Simulation summary

- amorphous In-Zn-O with In:Zn = 1:3, Zn atom (neighbours O at 1.91, 1.94, 2.01 and 2.06 Å; nearest metal Zn at 2.66 Å), defect-free, quenched sample 3: DFT-r2SCAN (remark: not checked against measurements; a learned potential made the glass) ΔEB(Zn 1s, initial state) with respect to the pristine-film Zn average -0.39 eV
- low-density a-InGaZnO₄ model with ρ = 5.53 g·cm⁻³, Zn atom (bonded to 4 O; 2.97 Å from the defect) at interstitial H (charge +1; as a hydroxyl; nearest metals Zn at 2.3 Å, Ga at 2.5 Å, In at 2.6 Å, Zn at 2.8 Å and In at 2.9 Å): DFT-r2SCAN (remark: not checked against measurements; a learned potential made the glass; without the cell's charged background, about 0.2 eV higher per unit of positive charge; with the core hole its sign may differ) ΔEB(Zn 1s, initial state) with respect to the pristine-film Zn average 0.04 eV, initial-state ΔBE(Zn 1s) vs. the same atom without the defect 0.16 eV